Task: estimate the HISS result for Pd₄ZnCuAl₂ in Cmmm.
Answer: density of states within about 0.4 eV of the Fermi level 0.275 states/eV per atom, shear modulus (Hill average) 42.80 GPa, Young's modulus (Hill average) 118.1 GPa, highest zone-centre vibration of the computed cell 286.9 cm⁻¹, energy of mixing from Pd2CuAl and Pd2ZnAl in the I4/mmm structure 7.342 meV/atom and Poisson's ratio (Hill average) 0.380

Task: estimate the optB86b-vdW result for Ca₂Mg₃Ga in R-3m.
Answer: density of states within about 0.4 eV of the Fermi level 0.622 states/eV per atom

Task: estimate the rev-vdW-DF2 result for La₂W₄SiGe₃C₂ in I4mm.
Answer: density of states within about 0.4 eV of the Fermi level 0.466 states/eV per atom

Task: estimate the PBEsol result for Pd₅Ag₄ in I4/mmm.
Answer: density of states within about 0.4 eV of the Fermi level 0.698 states/eV per atom, shear modulus (Hill average) 54.24 GPa, Young's modulus (Hill average) 146.5 GPa, elastic constant C11 252.2 GPa, elastic constant C12 94.87 GPa and elastic constant C13 142.1 GPa